When the elementary step CH3C(C)CCH3* + * → CH3C(C)CCH2* + H* on Ru(0001) is calculated with rev-vdW-DF2, the dTS(C-H), breaking bond is 1.55 Å, the rigid-slab imaginary frequency at the first-order saddle point, given as a positive number is 909 cm-1, the net charge on the adsorbate at the saddle point (Bader partitioning) is -0.82 e and the zero-point energy correction to the forward activation energy is -0.13 eV.